{"compound": "Sc in place of Al paired with Sc in place of Al at the 180° domain wall on (11-20) in wurtzite AlN", "system": "the armchair inversion boundary, charge 0, defect at (0.333, 0.667, 0) and (-0.667, -0.333, 0) of the non-polar parent's cell, one defect per 107 Å² of wall, wall moving held flat", "method": "LDA on r2SCAN+rVV10 geometries", "remark": "not checked against measurements", "highest overall climb for the wall to pass the defect (easier direction) [eV]": 2.055, "highest overall climb for the wall to pass the defect (harder direction) [eV]": 2.056, "barrier for the same area of wall without the defect [eV]": 1.946}
{"compound": "(Al_Hf, V_O) defect pair at the 180° domain wall parallel to (010) in the polar orthorhombic Pca2₁ phase of HfO2", "system": "Pbca-type DW (tetragonal-mode reversal, no polar-layer shift), charge state +1, complex at (0, 0, 0) and (0.25, -0.25, -0.25) of the nonpolar parent, 3-coordinate O site, 53 Å² of DW per complex, DW migration with O crossing the cation plane", "method": "r2SCAN+rVV10", "remark": "not checked against measurements; a well on the path isn't counted; uncorrected for its images' field, which can attract the wall", "highest overall climb for the wall to pass the defect (easier direction) [eV]": 1.046, "highest overall climb for the wall to pass the defect (harder direction) [eV]": 1.781}
{"compound": "(Al_Hf, V_O) defect pair at the 180° domain wall parallel to (100) in the polar orthorhombic Pca2₁ phase of Hf0.5Zr0.5O2", "system": "with the tetragonal pattern reversed and the polar layers in register, cations ordered in planes that alternate along c, charge +1, defect at (0, 0, 0) and (-0.25, -0.25, 0.25) of the non-polar parent's cell, 3-fold O site, one defect per 51 Å² of wall, wall moving with oxygen crossing the cation plane", "method": "PBEsol on r2SCAN+rVV10 geometries", "remark": "not checked against measurements; the wall slides freely from some places; a well on the path isn't counted; uncorrected for its images' field, which can attract the wall", "highest overall climb for the wall to pass the defect (easier direction) [eV]": 0.933, "highest overall climb for the wall to pass the defect (harder direction) [eV]": 1.029}